Computed values

formula; symmetry; case; method; remark; substitution energy [eV]
Mg3Nb6O11; P-3m1; Li substituting for Nb, 1 in 12; r2SCAN+D3(BJ)-ATM; -; 1.27
beta-SeO2; -; Cr_Se defect (site 2 of 2), 1 in 8; rVV10; -; -2.57
cubic K3Bi; -; Se_Bi defect, 1 in 8; PBEsol; doubtful; -0.83
Cu2ZnO4; R3m; Ga substituting for Zn (6-fold site), 1 in 4; SevenNet-0 (machine-learned potential); -; -2.09
wurtzite-derived Mg2PN3; -; Fe_P defect, 1 in 6; PBEsol; doubtful; 3.95
monoclinic BiS2 (bismuth sulfide); C2/m; Pb_Bi defect (site 1 of 2), 1 in 12; PET-OMAD-S+D3(BJ) (machine-learned potential); -; 0.11
orthorhombic AgAlO2; -; Br_O defect (2-fold site), 1 in 16; LDA; doubtful: it includes the strain energy of another functional's geometry; 3.50
hexagonal LiMnBO3; -; Zn_Li defect, 1 in 6; r2SCAN+rVV10; not the ground state; 4.05